{"compound": "AgInSnSe4", "space_group": "I-4", "method": "SCAN+rVV10", "theoretical bandgap [eV]": 0.93, "experiment": "AgInSnSe4 (tetragonal): band gap 0.94 eV"}
{"compound": "OsVLiSi", "space_group": "F-43m", "method": "DFT (LDA)", "theoretical bandgap [eV]": 0.00}